We ran PET-OMat-S (machine-learned potential) on Ir3Au [I4/mmm] and found that its ΔH_f is 0.32 eV atom⁻¹.

When Co3Al4 [I4/mmm] is calculated with HSE06, the ΔH_f is -0.40 eV atom⁻¹.

We ran MS-B86bl on Nb4ZnC2As [P-6m2, hexagonal] (remark: doubtful: it includes the strain energy of another functional's geometry) and found that its ΔH_f is -0.55 eV atom⁻¹.

When RbHg2AlTe4 [I222, orthorhombic] is calculated with vdW-DF-cx (remark: doubtful: it includes the strain energy of another functional's geometry), the ΔH_f is -0.44 eV atom⁻¹.